Simulation summary

According to r2SCAN+rVV10, a surface Y atom (bonded to 5 O, and to S of the adsorbate; 1.4 Å below the adsorbate-free surface's top heavy atom; one of 3 alike) beside reacted EtSH (split into C2H5S (on Y) and H (on O)) on fluorinated (111) face of bixbyite-structured Y2O3 carrying 3.1 bridging fluorine atoms per square nanometer (coverage 0.52 per nm²) (remark: other products may be lower) has a minimum bond distance r_min(Y–O) of 2.24 Å, a length of the longest yttrium–oxygen bond of 2.35 Å and a surface–adsorbate Y–S bond length of 2.95 Å.